Crystal, Case, Theory, Remark, "Hydrostatic strain-induced shift in formation energy for charge state q = -1 at ΔV/V = +1.5%, with EF at the valence band maximum [meV]", "Formation energy relative to the unstrained crystal at +2% biaxial strain in the (001) plane, most stable orientation, defect charge -1, Fermi energy at the valence band edge [meV]", "Strain-induced shift in formation energy for the lowest-energy defect orientation, uniaxial stress along [110], -1% strain, q = -1, EF = E_VBM [meV]", "Strain-induced shift in formation energy for the lowest-energy defect orientation, uniaxial stress along [110], +1% strain, q = -1, EF = E_VBM [meV]"
alpha-Ge, "substitutional molybdenum, in its lowest form at each charge", HSE06 hybrid DFT, the spin is unsure; a charge isn't stable at this strain, -27, -263, -67, -62